DFT results

At the r2SCAN level, tetragonal NiCrCaAs₂ (I4̄m2) (remark: doubtful) shows a cell length a of 3.880 Å and a lattice parameter c of 12.14 Å.
At the r2SCAN level, Se substituting for Mg in akimotoite (MgSiO3) (R-3) (1 in 14) shows a cell length a of 4.753 Å, a lattice parameter c of 13.70 Å and a relative change in volume per atom of 1.974 %.